Computed values

gas-phase dissociative electron attachment e⁻ + HfCl2(NEt2) → HfCl(NEt2) + Cl⁻
functional: B2GP-PLYP-D3(BJ)//ωB97X-D3(BJ)
remark: not checked against measurements; the spin-orbit correction may lower a closed shell slightly too much
thermochemical onset at 0 K: 1.68 eV

gas-phase dissociative ionization e⁻ + Ge(allyl)2 → Ge(allyl) + allyl⁺ + 2 e⁻
functional: ωB97M-V//ωB97X-D3(BJ)
remark: not checked against measurements
thermochemical onset at 0 K: 10.04 eV

the gas-phase ion-pair formation e⁻ + Rh(EtCp)(CO)2 → Rh(CO)2⁺ + EtCp⁻ + e⁻
functional: r2SCAN-D4//ωB97X-D3(BJ)
remark: not checked against measurements; a ground state's spin is unsure
thermochemical onset at 0 K: 10.14 eV

dissociative ionization of gaseous SiF<sub>2</sub>Br<sub>2</sub> into SiFBr<sub>2</sub> + F⁺ + 2 e⁻ by electron impact
functional: ωB97M-V//ωB97X-D3(BJ)
remark: not checked against measurements
thermochemical onset at 0 K: 24.07 eV

electron-impact dissociative attachment of SnF<sub>3</sub>Br gas forming SnF<sub>3</sub> and Br⁻
functional: ωB97M-V//ωB97X-D3(BJ)
remark: not checked against measurements
thermochemical onset at 0 K: -0.27 eV

formation of the NbO(NH<sub>2</sub>)<sub>2</sub>⁺/NH<sub>2</sub>⁻ ion pair in electron collisions with free NbO(NH<sub>2</sub>)<sub>3</sub> molecules
functional: ωB97M-V//ωB97X-D3(BJ)
remark: not checked against measurements; a structure keeps a stray imaginary mode
thermochemical onset at 0 K: 10.37 eV

gas-phase ion-pair formation e⁻ + ScCl2(NEtMe) → ScCl(NEtMe)⁺ + Cl⁻ + e⁻
functional: r2SCAN-D4//ωB97X-D3(BJ)
remark: not checked against measurements
thermochemical onset at 0 K: 7.45 eV

gas-phase dissociative ionization e⁻ + Mo(MeCp)(CO)2(NO) → Mo(CO)2(NO) + MeCp⁺ + 2 e⁻
functional: ωB97M-V//ωB97X-D3(BJ)
remark: not checked against measurements; the double hybrid and the other functionals disagree; a ground state's spin is unsure
thermochemical onset at 0 K: 13.10 eV

dissociative ionization of gaseous Si(SiCl<sub>3</sub>)Cl<sub>2</sub> into Si(SiCl<sub>3</sub>)Cl + Cl⁺ + 2 e⁻ by electron impact
functional: r2SCAN-D4//ωB97X-D3(BJ)
remark: not checked against measurements
thermochemical onset at 0 K: 16.78 eV

the gas-phase ion-pair formation e⁻ + TiCl(NH3) → TiCl⁻ + NH3⁺ + e⁻
functional: r2SCAN-D4//ωB97X-D3(BJ)
remark: not checked against measurements; a ground state's spin is unsure
thermochemical onset at 0 K: 10.18 eV

gas-phase ion-pair formation e⁻ + RhCp2 → RhCp⁺ + Cp⁻ + e⁻
functional: ωB97M-V//ωB97X-D3(BJ)
remark: not checked against measurements
thermochemical onset at 0 K: 8.46 eV

EI fragmentation of gaseous In(OAc) to In⁺ (In(OAc) + e⁻ → In⁺ + OAc + 2e⁻)
functional: CCSD(T)//ωB97X-D3(BJ)
remark: not checked against measurements
thermochemical onset at 0 K: 10.20 eV

electron-impact dissociative attachment of (CH<sub>2</sub>SiH<sub>3</sub>)<sub>2</sub> gas forming SiH<sub>3</sub>CH<sub>2</sub>CH<sub>2</sub>SiH<sub>2</sub> and H⁻, parent molecule: 1,4-disilabutane
functional: r2SCAN-D4//ωB97X-D3(BJ)
remark: not checked against measurements
thermochemical onset at 0 K: 3.05 eV

the gas-phase dissociative ionization e⁻ + SiFI3 → SiFI2 + I⁺ + 2 e⁻
functional: CCSD(T)//ωB97X-D3(BJ)
remark: not checked against measurements
thermochemical onset at 0 K: 13.20 eV

electron-impact dissociative attachment of SbCl<sub>3</sub>(PH<sub>3</sub>) gas forming SbCl<sub>2</sub>(PH<sub>3</sub>) and Cl⁻
functional: CCSD(T)//ωB97X-D3(BJ)
remark: not checked against measurements
thermochemical onset at 0 K: -0.16 eV

Cl⁻ + Ga(AsH<sub>3</sub>)⁺ ion-pair channel of gas-phase GaCl(AsH<sub>3</sub>) under electron impact
functional: PBE0-D3(BJ)//ωB97X-D3(BJ)
remark: not checked against measurements
thermochemical onset at 0 K: 6.56 eV